Calculated properties

1. non-crystalline SiO2 with free OH at an areal density of 1.4 nm⁻², etch step (*O)3Si(OH) + H2O(g) → (*O)2Si(OH)2 + *OH (H2O breaking the Si-O back bond, with a neighbouring group of the surface as the proton's relay), reacting Si initially has O nearest neighbors at 1.62, 1.64, 1.64 and 1.66 Å and loses its bond to the one at 1.64 Å, 1.45 nm² cell: r²SCAN+rVV10 (remark: one patch of a glass that a learned potential made; one site of one small amorphous model; other bonds change too; the product has a lower form; the surface is metastable, as it has a lower form; charges from the smooth valence density) combined Bader charge of the atoms originally in the gas phase, with the products still adsorbed -0.10 e